Computed values

Zn4P6N12S (No. 217) was studied in hybrid DFT (HSE06), where its average volume per atom equals 11.9 A^3/atom.
ReFeGe (rhenium iron germanide) (No. 194) was studied in DFT (r2SCAN), where its average volume per atom equals 13.4 A^3/atom.